First-principles data

| compound | theory | TDDFT principal electron energy-loss peak position [eV] |
|---|---|---|
| rutile-type SiO2 | time-dependent r2SCAN | 28.8 |